Simulation summary

- Rb2PtSe2 (Immm): r2SCAN+rVV10 shifted to the HSE06 gap refractive index n$_{a}$ at 589 nm 2.92, real part of the refractive index for E ∥ b at 589 nm 2.52, n$_{c}$(589 nm) 2.08
- trigonal Al2 O8 Ra1 Si2 (P$\bar{3}$): r2SCAN shifted to the HSE06 gap n$_{o}$(589 nm) 1.57, n$_{c}$(589 nm) 1.58